DFT results

Within optB88-vdW, GeSbTe₃ in R3m, no. 160 (-0.8% uniaxial strain along [1-100]) is found to have an average DOS within approximately ±0.2 eV of the Fermi level of 0.578 states/eV per atom, an E(ε) − E(0) of 0.203 meV/atom and a uniaxial stress (+ tensile, − compressive) of -0.300 GPa.

Rh₇Ga in Fm3̄m, no. 225 (+1.6% uniaxial strain along [001]) was studied in DFT-r2SCAN, where its lowest zone-center optical phonon frequency (negative if imaginary) equals 108.5 cm^-1.

Within DSH, CsAcSeTe in R3m, no. 160 is found to have a calculated band-gap energy of 3.37 eV.

Within DFT (LDA), OsAlO₄ in P2₁/c, no. 14 (remark: doubtful) is found to have a volume of 9.6 Å3/atom.

La₂ZnNiO₆ in R3̄, no. 148 was studied in DFT-HSE06, where its ΔH_f equals -2.35 eV/atom.

Within DFT (LDA), K₂Na₂MgZn₃P₄ in Fmm2, no. 42 (+3% uniaxial strain along [100]) is found to have a volume of 20.4 Å3/atom.

Nb₅Fe in P4/mmm, no. 123 was studied in HSEsol, where its volume equals 16.6 Å3/atom.

Within GLLB-SC, B4AsP3 in P-43m is found to have a conduction-band effective mass of 0.32 m_e.